Calculated properties

formula  space group  case  method  remark  lowest plasmon resonance energy (max-conductivity or avg. polarization) [eV]
Li16Cu32GaGe3Si12  Fmmm  -  r2SCAN, for the best-conducting or the mean polarisation  -  2.15
Sr2Te5Cl2  No. 63  -  r2SCAN, for the best-conducting or the mean polarisation  -  4.06
Be2Ta4C5  No. 164  wavelength: 633, thickness: 10  r2SCAN, for the best-conducting or the mean polarisation  above a zero of ε1 at 2.61 eV that is too damped to count  23.72
AuRa  No. 63  wavelength: 633, thickness: 10  r2SCAN, for the best-conducting or the mean polarisation  above a zero of ε1 at 2.29 eV that is too damped to count  7.07
Al2RuMn  No. 225  -  r2SCAN, for the best-conducting or the mean polarisation  above a zero of ε1 at 1.89 eV that is too damped to count  20.07
KBa3Bi3SnO12  R-3m  -  r2SCAN+rVV10, for the best-conducting or the mean polarisation  -  1.57
LiPo4Te3  No. 129  -  r2SCAN, for the best-conducting or the mean polarisation  -  4.86
C20H56Br  Pm  wavelength: 633, thickness: 10  r2SCAN, for the best-conducting or the mean polarisation  -  2.40
Hf7C5Cl4  No. 164  wavelength: 555, thickness: 200  PBEsol, for the best-conducting or the mean polarisation  -  1.78
In4NbS2  No. 164  wavelength: 633, thickness: 10  r2SCAN+rVV10, for the best-conducting or the mean polarisation  -  9.91
NdPrTe2  No. 186  -  r2SCAN+rVV10, for the best-conducting or the mean polarisation  above a zero of ε1 at 2.27 eV that is too damped to count  15.17
LaSe2  P4/nmm  -  r2SCAN, for the best-conducting or the mean polarisation  -  2.15
BiSr2BaF4  No. 123  -  r2SCAN, for the best-conducting or the mean polarisation  -  2.25
Ti7AlN8  No. 123  -  r2SCAN, for the best-conducting or the mean polarisation  -  2.62
Hf2CN  No. 166  -  r2SCAN, for the best-conducting or the mean polarisation  above a zero of ε1 at 2.31 eV that is too damped to count  22.18
ZnCu3Li8Ge4  No. 215  -  r2SCAN+rVV10, for the best-conducting or the mean polarisation  -  2.13